Calculated properties

When gold on the tin site in distrontium stannate (No. 138) (1-in-4 replacement) is calculated with hybrid DFT (HSE06), the largest on-site spin moment is 0.399 μ_B.

When a (001) slab of europous iodide (No. 62) (d_slab = 8.2 Å) is calculated with DFT (PBEsol), the largest on-site spin moment is 6.937 μ_B.